Computed values

- Be4MnO5 in Pmn21: r2SCAN+U bulk modulus B_0 194 GPa
- Ag1 Cu1 Hg1 S4 Si1 in I-4: DFT (r2SCAN) bulk modulus B_0 72 GPa
- Zr2NbN3 in R3m: DFT (r2SCAN) bulk modulus B_0 279 GPa
- Cr1 F1 in Pnma: r2SCAN+U bulk modulus B_0 56 GPa
- N7 Ni1 Ti6 in P21/m: DFT (r2SCAN) bulk modulus B_0 260 GPa
- Fe1 Si1 Ti1 in Pnma: DFT (r2SCAN) bulk modulus B_0 161 GPa
- Heusler Fe2VGe: DFT (r2SCAN) bulk modulus B_0 182 GPa
- O4 W1 Zn2 in C2221: r2SCAN+U bulk modulus B_0 166 GPa
- Al8 Mg15 Ni7 O15 in P4/mmm: DFT (r2SCAN) bulk modulus B_0 165 GPa
- Al1 Li1 N4 W2 in Pnnm: DFT (r2SCAN) bulk modulus B_0 288 GPa
- Ag2 Mg1 O4 Zr1 in P2/m: DFT (r2SCAN) bulk modulus B_0 124 GPa
- Cr2Th3N6 in I4/mmm: DFT (r2SCAN) bulk modulus B_0 212 GPa
- Gd2 Ge2 O7 in P1: DFT (r2SCAN) bulk modulus B_0 121 GPa
- O1 V1 in C2/m, spin polarisation off: DFT (r2SCAN) bulk modulus B_0 249 GPa
- Ba1 Fe4 Ge6 Ru2 Sr2 in I4/mmm: DFT (r2SCAN) bulk modulus B_0 63 GPa
- Bi1 Cr1 Ti5 V1 in Pmm2: DFT (r2SCAN) bulk modulus B_0 98 GPa